Simulation summary

| Compound | Symmetry | Method | Free-carrier plasma frequency [eV] | r.m.s. Fermi speed [×10⁵ m/s] | ρλ [×10⁻¹⁶ Ω m²] | Minimum plasma frequency [eV] | ωp,max [eV] | Product of bulk resistivity and mean free path (ρ0λ) along the optimal axis [×10⁻¹⁶ Ω m²] |
|---|---|---|---|---|---|---|---|---|
| CoPd4Au | Pmmm, #47 | r2SCAN | 5.43 | 5.06 | 10.6 | 4.70 | 6.08 | 7.61 |